Calculated properties

compound  symmetry  functional  incompressibility [GPa]
ordered Nb<sub>0.75</sub>Ta<sub>0.25</sub>Mo  P4/mmm, tetragonal  hybrid DFT (HSE06)  239